Simulation summary

ordered In₀.₅Ga₀.₅Se₀.₂₅Te₀.₇₅ in Fmm2, No. 42, +3% biaxial strain in the (100) plane, other dimensions held; DFT-HSE06; theoretical energy gap: 1.1 eV